- ZnGa6SnN8 in No. 111, on the lattice of ZnAl6SnN8: HISS calculated bandgap 3.2 eV
- Au2ZnSiTe4 in No. 82: evGW0@r2SCAN calculated bandgap 0.6 eV